Simulation summary

formula; system; theory; remark; result
clean monoclinic ZrO2(-111) slab; "Br atom (in Br3Si; bonded to Si, and to Zr of the surface) of reacted SiBr4 (split into Br3Si (on O and Zr) and Br (on Zr)), adsorption density 0.75 nm⁻²"; HSE06 ΔSCF on r2SCAN+rVV10 geometries; "its lab check passed, but had no case like this; other products may be lower"; Br 3d5/2 binding energy (referenced to the vacuum level of the adsorbate-free surface, calibrated to one measured line) 75.83 eV
hydroxylated bixbyite In2O3(111), with 3.4 bridging OH per nm²; "Br atom (bonded to In of the surface; accepting an H bond from O) of reacted HBr (split into Br (on In) and H (on O)), coverage 0.56 per nm²"; PBEsol ΔSCF on r2SCAN+rVV10 geometries; "its lab check passed, but had no case like this; other products may be lower"; Br 3d5/2 binding energy (referenced to the vacuum level of the adsorbate-free surface, calibrated to one measured line) 73.05 eV
amorphous HfO2 with 6.7 F per nm²; "Br atom (bonded to H, and to Hf of the surface; donating an H bond to F) of intact adsorbed HBr, coverage 0.84 per nm²"; PBEsol ΔSCF on r2SCAN+rVV10 geometries; "its lab check passed, but had no case like this; one small patch, and a learned potential made the glass; the surface is metastable, as it has a lower form; at best metastable, as a reacted form is lower; a bond of the surface opens"; Br 3d5/2 binding energy (referenced to the vacuum level of the adsorbate-free surface, calibrated to one measured line) 75.74 eV
bare W(110); Br atom (bonded to H, and to 2 W of the surface) of intact adsorbed HBr, coverage 0.88 per nm²; r2SCAN ΔSCF on r2SCAN+rVV10 geometries; "its lab check passed, but had no case like this; at best metastable, as a reacted form is lower"; binding energy of the Br 3d5/2 photoemission line (zero at the Fermi level, calibrated using one measured line) 71.02 eV
Si-terminated bare CoSi2(111) surface (outermost trilayer Si-Co-Si); "Br atom (bonded to Si and Co of the surface; one of 2 alike) of reacted SiBr4 (split into Br2Si (on Co and Si) and 2 × Br (on Co and Si)), adsorption density 0.91 nm⁻²"; PBEsol ΔSCF on r2SCAN+rVV10 geometries; "its lab check passed, but had no case like this; other products may be lower"; binding energy of the Br 3d5/2 photoemission line (zero at the Fermi level, calibrated using one measured line) 69.01 eV
am-SiO2 with a surface OH concentration of 4.1 per nm²; "Br atom (in Br2Sn; bonded to Sn; one of 2 alike) of the adsorbed product of the step O-H* + O-SnBr3* → (O)2SnBr2* + HBr (earlier: SnBr4 binds at O-H and loses Br as HBr), adsorption density 0.69 nm⁻²"; PBEsol ΔSCF on r2SCAN+rVV10 geometries; "its lab check passed, but had no case like this; one small patch, and a learned potential made the glass; the surface is metastable, as it has a lower form; the product may have lower forms"; Br 3d5/2 binding energy (referenced to the vacuum level of the adsorbate-free surface, calibrated to one measured line) 76.21 eV